First-principles data

rev-vdW-DF2//r²SCAN+rVV10 run on OH-terminated SiO₂(101) (α-cristobalite, single silanols, 4.9 OH nm⁻²), etch step (*O)3Zr(OH) + HF(g) + H2O(g) → (*O)3ZrF + H2O(g) + H2O(g) (HF replacing OH, with H2O as the proton's relay; Zr in place of the reacting Si atom), 1.63 nm² cell (remark: r2SCAN+rVV10 missed its lab check on barriers; a barrierless path may exist; a higher saddle may lie on the way; the saddle covers only a later part of the step; the saddle may be that of another motion) finished: activation energy relative to the start of the reaction path = 0.54 eV, barrier height relative to the separated reactants = -1.49 eV, overall reaction barrier, taken as the greatest climb from any state to a later one on the energy profile including desorption = 1.53 eV